Calculated properties

| compound | space group | functional | result |
|---|---|---|---|
| orthorhombic Ag₄Au₃Ga | No. 71 | r2SCAN | imaginary part of the interband dielectric function at 0.5 eV 82; imaginary part of the interband dielectric function at 0.75 eV 41; imaginary part of the interband dielectric function at 1 eV 20; imaginary part of the interband dielectric function at 1.25 eV 18; imaginary part of the interband dielectric function at 1.5 eV 13; imaginary part of the interband dielectric function at 2 eV 4.7 |
| orthorhombic Y₄PtS₂ | No. 63 | r2SCAN | bulk modulus B 82 GPa |